{"compound": "Li2CuTaSe4", "space_group": "P-42m", "method": "HSE06 with spin-orbit coupling", "excess of the least direct gap over the band gap by HSE06 with spin-orbit coupling [eV]": 0.33, "narrowing of HSE06's band gap by spin-orbit coupling [eV]": 0.02}
{"compound": "B₂LaNi₂", "space_group": "C2/c", "method": "r²SCAN", "formation energy [eV per atom]": -0.48}
{"compound": "Li₂SiZn", "space_group": "F4̄3m", "method": "GGA-PBE", "density [g/cm³]": 3.23, "cohesive energy [eV/atom]": 2.49}
{"compound": "BiBrGd₄O₄", "space_group": "C2/m", "method": "r2SCAN+rVV10", "volume [Å³ per atom]": 19.7}
{"compound": "FeIr₂Sb₂", "space_group": "P6̄m2", "method": "GGA-PBE", "density [g/cm³]": 12.89, "energy above competing phases [meV/atom]": 376, "cohesive energy [eV/atom]": 4.87, "states at Fermi level [per eV per atom]": 0.60}
{"compound": "Cs₂H₅Ir", "space_group": "P4/mmm", "method": "r²SCAN", "volume [Å³ per atom]": 20.1}
{"compound": "MoCr3Si8", "space_group": "P4/mmm", "method": "r²SCAN", "density [g/cm³]": 5.45, "energy above competing phases [meV/atom]": 25, "cohesive energy [eV/atom]": 4.75, "states at Fermi level [per eV per atom]": 0.06}
{"compound": "Cl₄Cu₂OTc", "space_group": "P4/m", "method": "r2SCAN+rVV10", "density [g/cm³]": 3.42, "energy above competing phases [meV/atom]": 140, "cohesive energy [eV/atom]": 3.70, "states at Fermi level [per eV per atom]": 0.33}